Simulation summary

We ran PBEsol on r2SCAN+rVV10 geometries on a slab model of the cubic HfO2 (100) surface (Fm-3m, free-standing, 2 cation layers) (clean surface, symmetry-constrained) (remark: not checked against measurements) and found that its energy of the crystal that it was cut from relative to the bulk monoclinic (P21/c) phase is 203.4 meV per cation.